Simulation summary

Calculations on an H atom (neighbours In at 1.76 Å (which has 3 O), In at 2.37 Å (4 O); nearest O at 2.40 and 2.79 Å) at an O vacancy holding one H (charge 0; as H on metal; the missing O was bonded to 3 In; nearest metals In at 2.2 Å, In at 2.3 Å, In at 2.4 Å, Zn at 3.2 Å and In at 3.7 Å) in amorphous InGaZnO4 of low density (4.75 g/cm³) with DFT-r2SCAN (remark: not checked against measurements; a learned potential made the glass; it may ionize in a larger cell; this form is never the stable one in HSE06) yield a ¹H a_iso of 17.5 MHz, a ¹H HFCC (smallest-magnitude principal component) of 15.4 MHz, a ¹H hyperfine coupling tensor principal component (intermediate in magnitude) of 16.6 MHz and a strongest principal hyperfine coupling to the hydrogen-1 nucleus of 20.4 MHz.